[LDA] Au1 Ba4 Co1 [C2/m, #12] (remark: doubtful: the average over energy may be far from the value at the Fermi level itself, and can even change the other way): density of states within about 0.2 eV of the Fermi level = 0.507 states/eV per atom
[optB88-vdW] Bi1 N6 Nb2 [C2/m, #12], using the Nb2BiO6 cell parameters: density of states within about 0.2 eV of the Fermi level = 0.967 states/eV per atom
[HISS] C4H6N4O3S2 [P-1, #2], under 2 GPa pressure (remark: doubtful): hole mass (harmonic mean over directions) = 6.465 m_e
[GGA-PBEsol] Au1 Ti2 V1 [P4/mmm, #123]: longitudinal speed of sound in a polycrystal = 4.951 km/s, transverse speed of sound in a polycrystal = 2.359 km/s, elastic Debye temperature = 317.4 K
[SevenNet-l3i5 (machine-learned potential)] Cr6 N1 [P-31m, #162]: volume = 11.1 Å³ per atom
[LAK] Ag1 Zn5 [F-43m, #216] (remark: doubtful: it includes the strain energy of another functional's geometry): energy of formation = 0.07 eV per atom
[rVV10] C10H14O4Pt [P-1, #2], under 1.5 GPa pressure (remark: doubtful): hole mass (harmonic mean over directions) = 1.831 m_e
[r²SCAN+D4] Al2 B1 In2 P5 [Cm, #8] (remark: doubtful: it includes the strain energy of another functional's geometry): energy of formation = -0.37 eV per atom
[r²SCAN] Al3 In2 Sb7 Ti2 [R3m, #160]: volume = 29.9 Å³ per atom
[HSE] Fe2 Ga1 La1 [P6_3/mmc, #194], magnetic moments reversed on every other (11-20) plane: theoretical band gap = 0.00 eV
[LDA] C3 Ge5 [P-43m, #215]: Vickers hardness (empirical estimate) = 15.06 GPa, longitudinal speed of sound in a polycrystal = 6.885 km/s, transverse speed of sound in a polycrystal = 4.144 km/s, elastic Debye temperature = 562.6 K
[HSE06+D3] C6H5FN2O2 [P2_1/c, #14]: theoretical band gap = 3.74 eV
[r²SCAN] Ge2 Ta1 V2 [P4/mbm, #127], +1% uniaxial deformation along [100]: reflectance at 589 nm = 52.78 %, refractive index at 589 nm = 3.178, extinction coefficient at 589 nm = 3.077, refractive index at 193 nm = 2.349, extinction coefficient at 193 nm = 2.529
[HSE] Al3 As1 In1 P2 Sb1 [Cm, #8], biaxially strained by +2% in the (100) plane, cell otherwise fixed: theoretical band gap = 1.41 eV
[GGA-PBEsol] C6 Ta3 Ti2 W1 [P-3m1, #164]: elastic constant C33 = 560.9 GPa, elastic constant C44 = 253.7 GPa, Poisson's ratio (Hill average) = 0.220, longitudinal speed of sound in a polycrystal = 7.232 km/s, transverse speed of sound in a polycrystal = 4.333 km/s, elastic Debye temperature = 651.9 K
[GGA-PBEsol] TiMnAg6 [P4/mmm]: density of states within about 0.2 eV of the Fermi level = 0.813 states/eV per atom, spin polarisation near the Fermi level = -1.19 %, largest spin moment on one atom = 4.075 μB